First-principles data

Calculations on the reaction Al* + F* + H2O(g) → Al(OH)* + HF(g) at a top Al atom (originally bonded to 3 O and 3 F) on (0001) surface of fluorinated α-Al₂O₃, 15.3 F atoms/nm² (A = 1.37 nm² per surface cell) with ωB97M-V//r2SCAN+rVV10 (remark: not checked against measurements) yield a reaction energy of the ligand uptake step of 0.25 eV. With ωB97M-V//r2SCAN+rVV10, we obtain for the reaction Hf(hfac)3* + F* + Hhfac(g) → Hf(hfac)4* + HF(g) at a top Hf atom (originally bonded to 5 F and 1 O) on a-HfO₂ surface, F surface density 6.7 nm⁻² (A = 1.19 nm² per surface cell) (remark: not checked against measurements; a state may be metastable; crowded by its periodic images; one patch of a glass that a learned potential made; the surface is metastable, as it has a lower form) a reaction energy of the ligand uptake step of 1.01 eV.